When Mn at the Si position (Mn_Si) (site 2 of 3) in Ge13Si3 [Cm] (1 in 12) is calculated with PET-OMat-S (machine-learned potential), the energy of substitution is 1.65 eV.

When Cl substituting for S (site 7 of 10) in Ta3S5 [P1] (1 in 20) is calculated with DFT (r2SCAN), the energy of substitution is 0.40 eV.

We ran DFT (r2SCAN) on Sc at the Hf position (Sc_Hf) (15-fold site) in Hf2TiPd4As4 [P1] (1 in 6) and found that its energy of substitution is -0.64 eV.

When Pt substituting for Ru in L12 NbRu3 [Pm-3m] (1 in 24) is calculated with PET-MAD-S 1.6 (machine-learned potential), the energy of substitution is -1.21 eV.

When Ta at the W position (Ta_W) (next to 5 S and 1 Te) in a sheet of W2S3Te (1 in 12) is calculated with DFT (r2SCAN), the energy of substitution is -0.80 eV.

When Bi substituting for Se (next to 3 Zr) in Zr2TiSe3Te3 [Cm] (1 in 9) is calculated with PET-MAD-S 1.6 (machine-learned potential) (remark: doubtful: it includes the strain energy of another functional's geometry), the energy of substitution is 2.64 eV.

When In at the Mg position (In_Mg) in MgZnSn2As4 [I-4] (1 in 5) is calculated with r2SCAN+SOC (remark: doubtful: it includes the strain energy of another functional's geometry), the energy of substitution is 1.24 eV.

When Ge substituting for Si in Ir2Si [Pnma] (1 in 8) is calculated with AM05 (remark: doubtful: it includes the strain energy of another functional's geometry), the energy of substitution is 1.27 eV.

When Ge at the Si position (Ge_Si) in Hf3Si2 [P4/mbm] (1 in 12) is calculated with DFT (PBEsol), the energy of substitution is 0.25 eV.

When Mo at the Ag position (Mo_Ag) in AgC2N3 [Pnma] (1 in 8) is calculated with DFT (PBEsol) (remark: doubtful: the cell isn't fully relaxed), the energy of substitution is 2.40 eV.

We ran SOGGA on Sc substituting for Ti in YTi2Co3 [P4/mmm] (1 in 8) (remark: doubtful: it includes the strain energy of another functional's geometry) and found that its energy of substitution is 1.15 eV.

We ran hybrid DFT (HSE06) on S substituting for P in Ni8In2P [P4/mmm] (1 in 4) and found that its energy of substitution is 0.82 eV.

When Ge at the P position (Ge_P) (site 3 of 3) in In5AlP6 [C2] (1 in 18) is calculated with PET-OMat-S (machine-learned potential), the energy of substitution is 1.38 eV.

When S at the N position (S_N) (site 1 of 3) in YScN2 [C2] (1 in 24) is calculated with DFT (r2SCAN), the energy of substitution is 0.13 eV.

We ran hybrid DFT (HSE06) on Cd substituting for Ag (site 2 of 3) in Pt3Ag5 [P4/mmm] (1 in 20) and found that its energy of substitution is -0.67 eV.

We ran r2SCAN+SOC on Sn at the Zn position (Sn_Zn) in rock-salt ZnO [Fm-3m] (1 in 27) and found that its energy of substitution is 2.92 eV.

We ran DFT (LDA) on Zr at the Sc position (Zr_Sc) (site 2 of 2) in Sc2AlN3 [Pmmn] (1 in 16) (remark: doubtful: it includes the strain energy of another functional's geometry) and found that its energy of substitution is 0.09 eV.

When F at the O position (F_O) in SrRu2O6 [P-31m] (1 in 18) is calculated with r2SCAN+D3(BJ) (remark: doubtful: the cells may differ in a second way, such as a distortion that only some of them made, so their differences needn't come from the stated change), the energy of substitution is -3.11 eV.

When Ga at the Al position (Ga_Al) in In2AlBP4 [Amm2] (1 in 4) is calculated with DFT (LDA) (remark: doubtful: it includes the strain energy of another functional's geometry), the energy of substitution is 0.45 eV.

When In at the Pd position (In_Pd) (11-fold site) in Pd2Si [P31m] (1 in 18) is calculated with DFT (PBEsol) (remark: doubtful), the energy of substitution is 1.56 eV.

We ran rVV10 on Ga substituting for In in UIn3 [Pm-3m] (1 in 24) (remark: doubtful: it includes the strain energy of another functional's geometry) and found that its energy of substitution is -0.09 eV.

When I at the Se position (I_Se) (site 2 of 2) in Y8GaSe4S3 [R-3m] (1 in 8) is calculated with r2SCAN+SOC (remark: doubtful: it includes the strain energy of another functional's geometry), the energy of substitution is 2.38 eV.

We ran DFT (r2SCAN) on Sb at the Si position (Sb_Si) in V5Si3 [P63/mcm] (1 in 12) (remark: doubtful) and found that its energy of substitution is 1.94 eV.

When Bi at the Sn position (Bi_Sn) (site 1 of 2) in YRu4Sn6 [I-42m] (1 in 18) is calculated with r2SCAN+D3(BJ), the energy of substitution is 0.32 eV.

When In at the Ge position (In_Ge) in BaPdGeSi2 [I4mm] (1 in 5) is calculated with hybrid DFT (HSE06) (remark: doubtful: it includes the strain energy of another functional's geometry), the energy of substitution is 0.22 eV.

We ran DFT (PBEsol) on Ga at the Ge position (Ga_Ge) in Cd2GeAs4 [Pnma] (1 in 4) and found that its energy of substitution is -0.10 eV.

When Ag at the Ni position (Ag_Ni) in BaNi2Al9 [P6/mmm] (1 in 4) is calculated with DFT (PBEsol), the energy of substitution is 2.52 eV.

When Li at the Zn position (Li_Zn) in ZrZnInAl [Pmmm] (1 in 8) is calculated with DFT (PBEsol), the energy of substitution is -0.03 eV.

When Cu at the Si position (Cu_Si) in naquite (FeSi) (1 in 16) is calculated with PET-OMat-S (machine-learned potential), the energy of substitution is 2.44 eV.

We ran MS1 on I at the Te position (I_Te) (site 2 of 3) in Cd2ZnTe3 [Cc] (1 in 18) (remark: doubtful: it includes the strain energy of another functional's geometry) and found that its energy of substitution is 0.95 eV.

When Mg at the Sc position (Mg_Sc) (8-fold site) in Sc4IrPt2Zn [R-3m] (1 in 16) is calculated with r2SCAN+SOC (remark: doubtful: it includes the strain energy of another functional's geometry), the energy of substitution is 0.67 eV.

When Ga at the Al position (Ga_Al) in V7Al [R-3m] (1 in 4) is calculated with hybrid DFT (HSE06), the energy of substitution is -0.15 eV.